Calculated properties

## thallium(I) orthovanadate [Imm2, #44], electrons
r2SCAN with spin–orbit coupling results
Seebeck coefficient at 900 K (doping 1e+18 per cm³): -784 μV/K
Seebeck coefficient at 900 K (doping 1e+19 per cm³): -586 μV/K
Seebeck coefficient at 900 K (doping 1e+20 per cm³): -388 μV/K
Seebeck coefficient at 900 K (doping 1e+21 per cm³): -189 μV/K

## Hf₇O₁₆Ti [P1, #1], electrons
HSE06 with spin–orbit coupling results
remark: The electrons are so heavy that they may hop rather than move in bands, which the calculation assumes
Seebeck coefficient at 900 K (doping 1e+18 per cm³): -829 μV/K
Seebeck coefficient at 900 K (doping 1e+19 per cm³): -630 μV/K
Seebeck coefficient at 900 K (doping 1e+20 per cm³): -431 μV/K
Seebeck coefficient at 900 K (doping 1e+21 per cm³): -229 μV/K

## AlNOZn [Pmc2₁, #26], holes
HSE06 with spin–orbit coupling results
Seebeck coefficient at 900 K (doping 1e+18 per cm³): 739 μV/K
Seebeck coefficient at 900 K (doping 1e+19 per cm³): 541 μV/K
Seebeck coefficient at 900 K (doping 1e+20 per cm³): 344 μV/K
Seebeck coefficient at 900 K (doping 1e+21 per cm³): 157 μV/K

## Ag4(SO4)Te [P213], electrons
r2SCAN with spin–orbit coupling results
Seebeck coefficient at 900 K (doping 1e+18 per cm³): -502 μV/K
Seebeck coefficient at 900 K (doping 1e+19 per cm³): -308 μV/K
Seebeck coefficient at 900 K (doping 1e+20 per cm³): -134 μV/K

## Ge₂Nb₂Ru₃ [R3m, #160], electrons
r2SCAN with spin–orbit coupling results
remark: The undoped crystal's own electrons and holes change the coefficient by 10 μV/K or more up to 10¹⁸ per cm³ at 300 K, up to 10¹⁹ at 600 K and up to 10²⁰ at 900 K, and the second set's often at heavier doping and lower temperature too. Those values hang on the gap, and on giving electrons and holes the same relaxation time. HSE06 gives these bands a gap of 0.69 eV
Seebeck coefficient at 900 K (doping 1e+18 per cm³): -78 μV/K
Seebeck coefficient at 900 K (doping 1e+19 per cm³): -112 μV/K
Seebeck coefficient at 900 K (doping 1e+20 per cm³): -184 μV/K
Seebeck coefficient at 900 K (doping 1e+21 per cm³): -67 μV/K

## tin niobate [R3, #146], holes
HSE06 with spin–orbit coupling results
Seebeck coefficient at 900 K (doping 1e+18 per cm³): 755 μV/K
Seebeck coefficient at 900 K (doping 1e+19 per cm³): 557 μV/K
Seebeck coefficient at 900 K (doping 1e+20 per cm³): 357 μV/K
Seebeck coefficient at 900 K (doping 1e+21 per cm³): 147 μV/K

## SbB2O4F [P32], holes
HSE06 with spin–orbit coupling results
Seebeck coefficient at 900 K (doping 1e+18 per cm³): 792 μV/K
Seebeck coefficient at 900 K (doping 1e+19 per cm³): 594 μV/K
Seebeck coefficient at 900 K (doping 1e+20 per cm³): 396 μV/K
Seebeck coefficient at 900 K (doping 1e+21 per cm³): 201 μV/K

## O₁₀Sn₃Ti₂ [Cmm2, #35], holes
r2SCAN with spin–orbit coupling results
Seebeck coefficient at 900 K (doping 1e+18 per cm³): 698 μV/K
Seebeck coefficient at 900 K (doping 1e+19 per cm³): 500 μV/K
Seebeck coefficient at 900 K (doping 1e+20 per cm³): 304 μV/K
Seebeck coefficient at 900 K (doping 1e+21 per cm³): 130 μV/K

## CaPtSi [P213], electrons
r2SCAN with spin–orbit coupling results
remark: The undoped crystal's own electrons and holes change the coefficient by 10 μV/K or more up to 10²¹ per cm³ at 300 K, up to 10²¹ at 600 K and up to 10²¹ at 900 K, and the second set's often at heavier doping and lower temperature too. Those values, of which some even have their sign reversed, hang on the overlap, and on giving electrons and holes the same relaxation time. HSE06 gives these bands no gap
Seebeck coefficient at 900 K (doping 1e+18 per cm³): 23 μV/K
Seebeck coefficient at 900 K (doping 1e+19 per cm³): 23 μV/K
Seebeck coefficient at 900 K (doping 1e+20 per cm³): 23 μV/K
Seebeck coefficient at 900 K (doping 1e+21 per cm³): 23 μV/K

## rubidium hexafluoroarsenate [R-3, #148], electrons
HSE06 with spin–orbit coupling results
Seebeck coefficient at 900 K (doping 1e+18 per cm³): -610 μV/K
Seebeck coefficient at 900 K (doping 1e+19 per cm³): -412 μV/K
Seebeck coefficient at 900 K (doping 1e+20 per cm³): -221 μV/K
Seebeck coefficient at 900 K (doping 1e+21 per cm³): -71 μV/K

## Ca₂HNaO₉Si₃ [P-1, #2], electrons
HSE06 with spin–orbit coupling results
Seebeck coefficient at 900 K (doping 1e+18 per cm³): -540 μV/K
Seebeck coefficient at 900 K (doping 1e+19 per cm³): -344 μV/K
Seebeck coefficient at 900 K (doping 1e+20 per cm³): -161 μV/K

## ferroelectric lithium niobate [R3c, #161], electrons
HSE06 with spin–orbit coupling results
Seebeck coefficient at 900 K (doping 1e+18 per cm³): -850 μV/K
Seebeck coefficient at 900 K (doping 1e+19 per cm³): -652 μV/K
Seebeck coefficient at 900 K (doping 1e+20 per cm³): -453 μV/K
Seebeck coefficient at 900 K (doping 1e+21 per cm³): -256 μV/K

## Ba3Si2B6O16 [P-1], electrons
r2SCAN with spin–orbit coupling results
Seebeck coefficient at 900 K (doping 1e+18 per cm³): -596 μV/K
Seebeck coefficient at 900 K (doping 1e+19 per cm³): -398 μV/K
Seebeck coefficient at 900 K (doping 1e+20 per cm³): -213 μV/K
Seebeck coefficient at 900 K (doping 1e+21 per cm³): -85 μV/K

## Sr(BH4)2 [Pbcn], holes
r2SCAN with spin–orbit coupling results
Seebeck coefficient at 900 K (doping 1e+18 per cm³): 764 μV/K
Seebeck coefficient at 900 K (doping 1e+19 per cm³): 566 μV/K
Seebeck coefficient at 900 K (doping 1e+20 per cm³): 369 μV/K
Seebeck coefficient at 900 K (doping 1e+21 per cm³): 184 μV/K

## tin sesquioxide [C2/m, #12], holes
r2SCAN with spin–orbit coupling results
Seebeck coefficient at 900 K (doping 1e+18 per cm³): 744 μV/K
Seebeck coefficient at 900 K (doping 1e+19 per cm³): 546 μV/K
Seebeck coefficient at 900 K (doping 1e+20 per cm³): 348 μV/K
Seebeck coefficient at 900 K (doping 1e+21 per cm³): 152 μV/K

## SrAl4O7 [C2/c], holes
r2SCAN with spin–orbit coupling results
Seebeck coefficient at 900 K (doping 1e+18 per cm³): 733 μV/K
Seebeck coefficient at 900 K (doping 1e+19 per cm³): 535 μV/K
Seebeck coefficient at 900 K (doping 1e+20 per cm³): 335 μV/K
Seebeck coefficient at 900 K (doping 1e+21 per cm³): 125 μV/K

## sulvanite-type copper niobium selenide, electrons
r2SCAN with spin–orbit coupling results
Seebeck coefficient at 900 K (doping 1e+18 per cm³): -738 μV/K
Seebeck coefficient at 900 K (doping 1e+19 per cm³): -541 μV/K
Seebeck coefficient at 900 K (doping 1e+20 per cm³): -344 μV/K
Seebeck coefficient at 900 K (doping 1e+21 per cm³): -153 μV/K

## Na5Zr2F13 [C2/m], holes
HSE06 with spin–orbit coupling results
remark: The holes are so heavy that they may hop rather than move in bands, which the calculation assumes
Seebeck coefficient at 900 K (doping 1e+18 per cm³): 854 μV/K
Seebeck coefficient at 900 K (doping 1e+19 per cm³): 656 μV/K
Seebeck coefficient at 900 K (doping 1e+20 per cm³): 458 μV/K
Seebeck coefficient at 900 K (doping 1e+21 per cm³): 258 μV/K

## La₂O₄Sr [Cmcm, #63], holes
HSE06 with spin–orbit coupling results
Seebeck coefficient at 900 K (doping 1e+18 per cm³): 821 μV/K
Seebeck coefficient at 900 K (doping 1e+19 per cm³): 623 μV/K
Seebeck coefficient at 900 K (doping 1e+20 per cm³): 424 μV/K
Seebeck coefficient at 900 K (doping 1e+21 per cm³): 224 μV/K

## Ba₃OSb₂ [Pbam, #55], electrons
r2SCAN with spin–orbit coupling results
remark: The undoped crystal's own electrons and holes change the coefficient by 10 μV/K or more up to 10¹⁸ per cm³ at 600 K and up to 10¹⁹ at 900 K, and the second set's often at heavier doping and lower temperature too. Those values hang on the gap, and on giving electrons and holes the same relaxation time. r2SCAN usually makes a gap too narrow. HSE06 gives these bands a gap of 0.90 eV
Seebeck coefficient at 900 K (doping 1e+18 per cm³): -109 μV/K
Seebeck coefficient at 900 K (doping 1e+19 per cm³): -321 μV/K
Seebeck coefficient at 900 K (doping 1e+20 per cm³): -301 μV/K
Seebeck coefficient at 900 K (doping 1e+21 per cm³): -120 μV/K

## HfN₂Zn [I-42d, #122], holes
r2SCAN with spin–orbit coupling results
Seebeck coefficient at 900 K (doping 1e+18 per cm³): 843 μV/K
Seebeck coefficient at 900 K (doping 1e+19 per cm³): 645 μV/K
Seebeck coefficient at 900 K (doping 1e+20 per cm³): 446 μV/K
Seebeck coefficient at 900 K (doping 1e+21 per cm³): 250 μV/K

## YCuPb [P63mc], holes
HSE06 with spin–orbit coupling results
Seebeck coefficient at 900 K (doping 1e+18 per cm³): -34 μV/K
Seebeck coefficient at 900 K (doping 1e+19 per cm³): -34 μV/K
Seebeck coefficient at 900 K (doping 1e+20 per cm³): -32 μV/K
Seebeck coefficient at 900 K (doping 1e+21 per cm³): 16 μV/K

## Bi₄S₅Te [C2/m, #12], electrons
r2SCAN with spin–orbit coupling results
remark: The undoped crystal's own electrons and holes change the coefficient by 10 μV/K or more up to 10¹⁸ per cm³ at 300 K, up to 10¹⁹ at 600 K and up to 10²⁰ at 900 K, and the second set's often at heavier doping and lower temperature too. Those values hang on the gap, and on giving electrons and holes the same relaxation time. r2SCAN usually makes a gap too narrow. HSE06 gives these bands a gap of 0.33 eV
Seebeck coefficient at 900 K (doping 1e+18 per cm³): -124 μV/K
Seebeck coefficient at 900 K (doping 1e+19 per cm³): -138 μV/K
Seebeck coefficient at 900 K (doping 1e+20 per cm³): -147 μV/K
Seebeck coefficient at 900 K (doping 1e+21 per cm³): -67 μV/K

## AsLiMg [F-43m, #216], electrons
HSE06 with spin–orbit coupling results
Seebeck coefficient at 900 K (doping 1e+18 per cm³): -582 μV/K
Seebeck coefficient at 900 K (doping 1e+19 per cm³): -384 μV/K
Seebeck coefficient at 900 K (doping 1e+20 per cm³): -196 μV/K
Seebeck coefficient at 900 K (doping 1e+21 per cm³): -64 μV/K